Within PBEsol, MgV₃N (space group Pm3̄m, no. 221) is found to have a density of electronic states g(E) within roughly 0.2 eV on either side of the Fermi level of 1.456 states/eV per atom, a Hill shear modulus of 50.45 GPa, a VRH Young's modulus of 139.2 GPa, a c11 of 256.3 GPa, a c12 of 161.2 GPa and a c44 of 52.48 GPa.

Within MS-B86bl, PbGe₇ (space group P3m1, no. 156) is found to have a density of electronic states g(E) within roughly 0.2 eV on either side of the Fermi level of 0.136 states/eV per atom.

Within r2SCAN, Zr₄BN₃ (space group Pm3̄m, no. 221) is found to have a density of electronic states g(E) within roughly 0.2 eV on either side of the Fermi level of 0.300 states/eV per atom, a Hill shear modulus of 159.4 GPa, a VRH Young's modulus of 390.2 GPa, a c11 of 476.8 GPa, a c12 of 114.5 GPa and a c44 of 146.4 GPa.

NbRuPdCu (space group Pmmm, no. 47) was studied in r2SCAN, where its density of electronic states g(E) within roughly 0.2 eV on either side of the Fermi level equals 0.260 states/eV per atom and its average v_F equals 4.572 10⁵ m/s.